Task: estimate the PBEsol result for In5P4As (R3m, #160).
Answer: heat of formation -0.2 eV per atom

Q: What does r2SCAN give for K2TaNbO6 (P4mm, #99)?
A: The mean atomic volume is 13 A^3/atom.

Task: estimate the PET-MAD-S 1.6 (machine-learned potential) result for SnBi2S2Te2 (I-4m2, #119) (remark: without LO-TO splitting).
Answer: highest Γ-point phonon frequency 228 cm^-1

Q: What does PBE+D3 give for a sheet of CdPbO2 (+1% biaxial strain in its plane) (remark: doubtful)?
A: The conduction band minimum below the vacuum level is 2.4 eV.